Simulation summary

| compound | space group | system | theory | remark | result |
|---|---|---|---|---|---|
| monoclinic hafnium dioxide | P2₁/c | Ba substituting for Hf next to H in an interstitial position, charge -1 | r2SCAN | - | Bader charge of O (one atom 3.8 Å from the defect's centre) -1.30 e; Bader charge of Hf (one atom 4.1 Å from the defect's centre) 2.63 e; Bader charge of O (one atom 4.3 Å from the defect's centre) -1.32 e |
| clean β-Si₃N₄(0001) slab | - | O atom (in C12H9Co2O6; bonded to C; one of 3 alike) of reacted dicobalt hexacarbonyl tert-butylacetylene (split into C12H9Co2O6 (on N and Si) and H (on N)), coverage 0.67 per nm² | r2SCAN on r2SCAN+rVV10 geometries | the surface is metastable, as it has a lower form; other products may be lower; less sure, as electrons probably drifted into a level that the hole pulls down | Bader charge of O (with the core hole, counting its charge) -0.69 e; adsorbate's gain of Bader electrons with the core hole (which overstates the charge transfer) 0.25 |
| hydroxylated monoclinic ZrO₂ (1̄11) facet with 4.5 μ-OH groups per nm² | - | O atom (bonded to C; one of 2 alike) of intact adsorbed tricarbonyl(1,3-cyclohexadiene)ruthenium, coverage 0.75 per nm² | r2SCAN on r2SCAN+rVV10 geometries | - | Bader charge of O (ground state) -1.15 e; Bader charge of O (with the core hole, counting its charge) -0.68 e; adsorbate's gain of Bader electrons with the core hole (which overstates the charge transfer) 0.08 |
| HfSiO4 | I41/amd | P on Si's site next to a vacancy of Hf, charge -3 | r2SCAN | - | Bader charge of O (mean over 2 atoms 1.4 Å from the defect's centre) -1.47 e; Bader charge of O (mean over 2 atoms 2.5 Å from the defect's centre) -1.44 e; Bader charge of O (mean over 4 atoms 2.8 Å from the defect's centre) -1.46 e; Bader charge of O (mean over 2 atoms 3.9 Å from the defect's centre) -1.45 e; Bader charge of Hf (mean over 2 atoms 4.3 Å from the defect's centre) 2.71 e; Bader charge of Si (one atom 4.5 Å from the defect's centre) 3.20 e |
| wurtzite ZnO(101̄0) hydroxylated to 3.0 terminal and 3.0 bridging OH plus 3.0 adsorbed H₂O per nm² | - | surface O atom (bonded to H and Zn, and to Mg of the adsorbate; accepting an H bond from O; 0.1 Å below the adsorbate-free surface's top heavy atom) beside the adsorbed product of the step O-H* + MgCp2 → O-Mg(C5H5)* + CpH, coverage 0.75 per nm² | r2SCAN on r2SCAN+rVV10 geometries | the product may have lower forms | Bader charge of O (ground state) -1.34 e; Bader charge of O (with the core hole, counting its charge) -0.87 e |
| α-aluminium oxide | - | Y substituting for Al next to Zn substituting for Al, charge -1, atom: O with 2 Al at 1.75 to 1.83 Å, 1 Y at 2.04 Å and 1 Zn at 2.18 Å, 2.0 Å from the defect | r2SCAN | - | Bader charge of O (ground state) -1.55 e; change in the Bader charge of O (from the perfect crystal) 0.13 e |
| TiN(001)/amorphous ZrO₂/TiN(001) with an excess of 5.2 O atoms nm⁻² | - | added O atom (bonded to 6 Ti at 2.19 to 2.21 Å; 4.3 Å into the electrode from the electrode's outer plane) at O on N's site (4.3 Å into the electrode from the electrode's outer plane) in a stack | r2SCAN | one small model of the interface | Bader charge of O (ground state) -1.47 e |
| pristine copper (111) substrate | - | O atom (bonded to O, and to 2 Cu of the surface) of intact adsorbed HO2, coverage 1.14 per nm² | r2SCAN on r2SCAN+rVV10 geometries | at best metastable, as a reacted form is lower | Bader charge of O (ground state) -0.57 e; Bader charge of O (with the core hole, counting its charge) -0.46 e; adsorbate's gain of Bader electrons with the core hole (which overstates the charge transfer) 0.89 |
| HfZrO4 | Pc | N on O's site next to Ta on Hf's site, polar orthorhombic phase, Hf and Zr in alternate (001) planes, charge 0, on the O site with 2 Hf at 2.13 to 2.25 Å and 2 Zr at 2.13 to 2.26 Å | r2SCAN | - | Bader charge of O (one atom 3.1 Å from the defect's centre) -1.32 e; Bader charge of O (one atom 3.2 Å from the defect's centre) -1.32 e; Bader charge of O (one atom 3.3 Å from the defect's centre) -1.34 e; Bader charge of O (one atom 3.4 Å from the defect's centre) -1.34 e; Bader charge of O (one atom 3.6 Å from the defect's centre) -1.32 e |
| hydroxylated anatase TiO₂(001) surface (4.7 terminal OH/nm²) | - | O atom (bonded to H and C; donating an H bond to O) of intact adsorbed EtCOOH, coverage 0.78 per nm² | r2SCAN on r2SCAN+rVV10 geometries | the real surface's full reconstruction is left out | Bader charge of O (ground state) -1.23 e; Bader charge of O (with the core hole, counting its charge) -0.70 e; adsorbate's gain of Bader electrons with the core hole (which overstates the charge transfer) 0.20 |
| α-cristobalite SiO₂(101) slab with single (Q3) silanols at a coverage of 4.9 nm⁻² | - | surface O atom (bonded to Si, and to Ni of the adsorbate; level with the adsorbate-free surface's top heavy atom) beside the adsorbed product of the step O-Ni(C5H5)* + HCOOH → O-Ni(O2CH)* + CpH (earlier: NiCp2 binds at O-H and loses Cp as CpH), coverage 0.61 per nm² | r2SCAN on r2SCAN+rVV10 geometries | the product may have lower forms | Bader charge of O (ground state) -1.43 e; Bader charge of O (with the core hole, counting its charge) -0.82 e |
| periclase (magnesium monoxide) | - | Al substituting for Mg next to N substituting for O, charge 0 | r2SCAN | - | Bader charge of O (mean over 4 atoms 2.3 Å from the defect's centre) -1.69 e; Bader charge of Mg (mean over 4 atoms 2.3 Å from the defect's centre) 1.66 e; Bader charge of O (one atom 3.0 Å from the defect's centre) -1.68 e; Bader charge of Mg (one atom 3.1 Å from the defect's centre) 1.66 e; Bader charge of Mg (mean over 4 atoms 3.2 Å from the defect's centre) 1.67 e |
| OH-covered β-Ga₂O₃(010) (terminal hydroxyl density 5.8 nm⁻², bridging hydroxyl density 5.8 nm⁻²) | - | surface O atom (bonded to 2 Ga, and to Ga of the adsorbate; 1.8 Å below the adsorbate-free surface's top heavy atom) beside the adsorbed product of the step O-GaMe2* + N2O → O-GaMe(OMe)* + N2 (earlier: GaMe3 binds at O-H and loses Me as CH4), coverage 0.73 per nm² | r2SCAN on r2SCAN+rVV10 geometries | the product may have lower forms | Bader charge of O (ground state) -1.29 e; Bader charge of O (with the core hole, counting its charge) -0.78 e |
| ZrSi2 | Cmcm | O trapped at a vacancy of Zr, O next to 2 Si | r2SCAN | - | Bader charge of O -1.65 e; Bader volume of O 12.0 Å³ |
| 4H-carborundum | - | S substituting for C next to O in an interstitial position, 4H polytype, charge 0, on the C site with 4 Si at 1.89 Å, atom: O with 3 Si at 1.74 to 1.77 Å, part of the defect | r2SCAN | - | Bader charge of O (ground state) -1.68 e |
| amorphous InGaZnO₄ with a surface OH density of 6.9 nm⁻² | - | O atom (in BClHO; bonded to H and B; donating an H bond to O) of the adsorbed product of the step O-BCl2* + H2O → O-BCl(OH)* + HCl (earlier: BCl3 binds at O-H and loses Cl as HCl), coverage 0.86 per nm² | r2SCAN on r2SCAN+rVV10 geometries | one small patch, and a learned potential made the glass; the surface is metastable, as it has a lower form; the product may have lower forms | Bader charge of O (ground state) -1.49 e; Bader charge of O (with the core hole, counting its charge) -1.08 e; adsorbate's gain of Bader electrons with the core hole (which overstates the charge transfer) 0.20 |
| clean (0001) surface of hexagonal La₂O₃ | - | surface O atom (bonded to 3 La, and to C of the adsorbate; 0.4 Å above the adsorbate-free surface's top heavy atom) beside intact adsorbed hexafluoroacetylacetone (enol), coverage 0.83 per nm² | r2SCAN on r2SCAN+rVV10 geometries | - | Bader charge of O (ground state) -1.28 e |